DFT-r2SCAN predicts that a La_Sr center in Sr₂WAgO₆ (No. 12) (on 1 of 6 sublattice sites) has a lattice parameter a of 10.20 Å, a b-axis lattice constant of 5.645 Å, a lattice parameter c of 5.708 Å, an average distance from the dopant site to its 7 nearest neighbors of 2.516 Å and a ΔV/V (per-atom volumes) of 1.590 %.
DFT-r2SCAN predicts that SrCaZn₂As₃ (No. 2) has a lattice parameter a of 4.252 Å, a b-axis lattice constant of 8.219 Å and a lattice parameter c of 9.710 Å.
DFT-r2SCAN predicts that Ca₂RhIn₃ (No. 166) has a lattice parameter a of 5.917 Å and a lattice parameter c of 13.82 Å.
DFT-r2SCAN gives an O_N center in Ti₄N (No. 65) (on 1 of 6 sublattice sites) a lattice parameter a of 6.924 Å, a b-axis lattice constant of 6.971 Å, a lattice parameter c of 3.014 Å, an average distance from the dopant site to its 6 nearest neighbors of 2.088 Å and a ΔV/V (per-atom volumes) of -0.215 %.
DFT-HSE06 gives Ba₂FeNbO₆ (No. 225) (remark: not the ground state) a lattice parameter a of 8.087 Å, a ρ_calc of 6.522 g/cc, an avg. NN distance rNN of 2.170 Å and an avg. distance from Ba to its 12 NNs of 2.859 Å.
DFT-r2SCAN gives a S_As center in Fr₃Cu₃As₂ (No. 166) (on 1 of 8 sublattice sites) a lattice parameter a of 6.429 Å, a lattice parameter c of 21.33 Å, an average distance from the dopant site to its 3 nearest neighbors of 2.207 Å and a ΔV/V (per-atom volumes) of -1.072 %.
DFT-r2SCAN predicts that GeSi8C (Imm2) has a lattice parameter a of 3.703 Å, a b-axis lattice constant of 3.709 Å and a lattice parameter c of 26.39 Å.
DFT-r2SCAN predicts that a Mn_Zr center (6-fold site) in Zr₃AlC₂ MAX phase (No. 194) (on 1 of 18 sublattice sites) has a lattice parameter a of 3.319 Å, a lattice parameter c of 19.74 Å, an average distance from the dopant site to its 6 nearest neighbors of 2.333 Å and a ΔV/V (per-atom volumes) of -1.915 %.
DFT-r2SCAN gives La₃RhPt₂Sn₃ (No. 189) a lattice parameter a of 7.651 Å, a lattice parameter c of 4.192 Å, a ρ_calc of 9.890 g/cc, an avg. NN distance rNN of 2.939 Å and a minimum atomic pair distance r_min of 2.800 Å.
DFT-r2SCAN predicts that a Cd_In center (site 3 of 3) in In₃Ga₃AlP₇ (No. 160) (on 1 of 9 sublattice sites) has a lattice parameter a of 3.980 Å, a lattice parameter c of 68.97 Å, an average distance from the dopant site to its 4 nearest neighbors of 2.511 Å and a ΔV/V (per-atom volumes) of -0.253 %.
DFT-HSE06 predicts that a Zr_Ba center (6-fold site) in Ba₃V₂O₈ (No. 166) (with 8.33% zirconium) (remark: doubtful: the cell's symmetry or starting geometry may have kept it from a lower structure) has a lattice parameter a of 5.802 Å, a lattice parameter c of 20.90 Å, an average distance from the dopant site to its 6 nearest neighbors of 2.171 Å and a ΔV/V (per-atom volumes) of -1.832 %.
DFT-r2SCAN predicts that an Au_Mg center in CaMgAg₄ (No. 216) (on 1 of 4 sublattice sites) has a lattice parameter a of 7.876 Å, an average distance from the dopant site to its 16 nearest neighbors of 3.291 Å and a ΔV/V (per-atom volumes) of -0.858 %.
DFT-r2SCAN predicts that Cl substituting for S (next to 2 La, 3 Tl and 1 Y) in LaYTl2S4 (P2/m) (1 in 16) has a lattice parameter a of 7.175 Å, a b-axis lattice constant of 4.123 Å, a lattice parameter c of 7.939 Å, an average distance from the dopant site to its 6 nearest neighbors of 3.203 Å and a ΔV/V (per-atom volumes) of 0.760 %.
DFT-PBEsol predicts that a Co_Ni center in Mo₇Ni (No. 229) (on 1 of 4 sublattice sites) has a lattice parameter a of 6.185 Å, an average distance from the dopant site to its 8 nearest neighbors of 2.666 Å and a ΔV/V (per-atom volumes) of 0.001 %.
DFT-r2SCAN gives a Se_As center in CoAsS (No. 198) (on 1 of 8 sublattice sites) a lattice parameter a of 5.568 Å, an average distance from the dopant site to its 4 nearest neighbors of 2.344 Å and a ΔV/V (per-atom volumes) of 0.570 %.
HSE06+D3 gives Pd₂Se₃ (No. 63) a lattice parameter a of 6.081 Å, a b-axis lattice constant of 12.77 Å, a lattice parameter c of 5.868 Å, a ρ_calc of 6.557 g/cc, an avg. NN distance rNN of 2.412 Å and a mean interlayer distance of 6.384 Å.